[DFT (PBEsol)] MgNbGa₂ (P4/mmm, tetragonal): K0 = 109 GPa
[hybrid DFT (HSE06)] LaFeSi3 (I4mm): K0 = 123 GPa